DD-PBE0 on HSE06 geometries gives an O self-interstitial neighboring the H interstitial in monoclinic HZO (Pc) (polar orthorhombic phase, Hf and Zr in alternate (001) planes, charge 0, spin 1/2, about C1 symmetry, nucleus: Zr with 7 O at 2.10 to 2.24 Å, 3.6 Å from the atom with the most spin) (remark: this charge is never the stable one; the isotropic part lacks core polarization) a ⁹¹Zr anisotropic hyperfine coupling constant b (A∥ = a + 2b) of -0.92 MHz. DD-PBE0 on HSE06 geometries predicts that a vacancy of O next to a vacancy of Zr in monoclinic ZrO2 (P21/c) (charge -1, spin 1/2, on the O site with 3 Zr at a mean 2.09 Å, about C1 symmetry, nucleus: Zr with 7 O at 2.04 to 2.28 Å, 4.55 Å from the atom with the most spin) (remark: this charge is never the stable one; the isotropic part lacks core polarization) has a ⁹¹Zr anisotropic hyperfine coupling constant b (A∥ = a + 2b) of -0.34 MHz.